With GGA-PBEsol, we obtain for the (001) MgNiTe₄ surface (space group P2₁/c) (10.0 Å slab) a mean density of states in a window of roughly ±0.2 eV centred on E_F of 0.445 states/eV per atom.